| crystal | system | functional | remark | result |
|---|---|---|---|---|
| baddeleyite-type hafnium dioxide | zirconium–copper complex (Zr_Hf–Cu_i), in its lowest form at each charge | HSE06 | not checked against measurements | lowest of the three principal elastic dipole components, charge +1, Fermi level pinned to the VBM (positive = lattice dilation) 4.5 eV; elastic dipole tensor, middle principal component, q = +1, E_F at VBM, positive if the defect expands the lattice 8.6 eV; largest principal value of the elastic dipole tensor in charge state +1 with the Fermi level at the VBM (positive for lattice expansion) 13.7 eV |
| beta-silicon nitride | carbon–vacancy complex (C_Si–V_N), on the N site with 3 Si neighbours at a mean 1.74 Å, net spin 0 μB at charge -1 and 1 μB at charge -2, in a metastable form at charge -2 | DD-r2SCAN | such barriers missed their lab check, and real ones can be far lower | classical activation energy for electron capture at charge -1, from the CC diagram 0.00 eV; Marcus barrier for electron capture in charge state -1 0.00 eV |